Crystal & Symmetry & System & Functional & Remark & Result \\
\hline
SnHgS2 & P-3m1 & Ge substituting for Sn, 1 in 9 & MACE-MPA-0+D3(BJ) (machine-learned potential) & - & substitution energy 0.45 eV \\
Fe6Co2Pt & Immm & - & GGA-PBEsol & - & volume 11.7 Å³ per atom \\
LaRh3Ga2 & P6/mmm, No. 191 & point defect v_Ga^{0}, 36-atom supercell, referenced to the pure elements & PET-OMAD-S (machine-learned potential) & - & formation energy 2.72 eV \\
HfNi4Al3 & P4/mmm, No. 123 & point defect v_Hf^{0}, 32-site supercell & HSE & - & density of states within about 0.4 eV of the Fermi level 0.405 states/eV per atom \\
KSr2RuO5(100) & Immm, No. 71 & film thickness 7.7 Å & HSE & not the ground state; doubtful: it includes the strain energy of another functional's geometry & surface energy 0.71 J/m² \\
B5As3Sb2 & C2 & - & r²SCAN & - & volume 15.3 Å³ per atom \\
PbO2(100) & Pnma, No. 62 & film thickness 4.1 Å & HSE & doubtful: this k-mesh is coarse for a metal & ionization energy 7.98 eV \\
W5Mo7 & P2/m, No. 10 & substitutional vanadium impurity at the Mo site (site 4 of 4), substituted fraction x = 1/14 & r²SCAN+rVV10 & - & substitution energy -0.49 eV \\
ScHf2Al9 & P4/mmm & Pb substituting for Al (site 4 of 4), 1 in 36 & r²SCAN & - & density of states within about 0.4 eV of the Fermi level 0.368 states/eV per atom \\
Nb2WMo & P4/mmm, No. 123 & - & GGA-PBEsol & - & bulk modulus 241 GPa \\
MgBe2Se3 & Cc, No. 9 & - & MACE-MPA-0 (machine-learned potential) & - & formation energy -0.91 eV per atom \\
Y2Sc3AlN6 & C2 & Zr substituting for Sc (site 2 of 3), 1 in 12 & r²SCAN+SOC & - & theoretical widest gap near the Fermi level 0.728 eV; theoretical gap between filled and empty levels 0.000 eV \\
ZrNbN2 & P63mc & - & r²SCAN+SOC & - & density of states within about 0.4 eV of the Fermi level 0.365 states/eV per atom \\
PtPd3As & C2/m, No. 12 & - & GGA-PBEsol & - & volume 15.7 Å³ per atom \\
Al2MoO6(001) & P42/mnm, No. 136 & film thickness 17.1 Å & r²SCAN-L & doubtful: it includes the strain energy of another functional's geometry & surface energy 1.48 J/m² \\
V2RhC & P63/mmc, No. 194 & point defect Va_Rh^{0}, 32-atom supercell, referenced to the pure elements & r²SCAN-L & doubtful: it includes the strain energy of another functional's geometry & formation energy 2.66 eV \\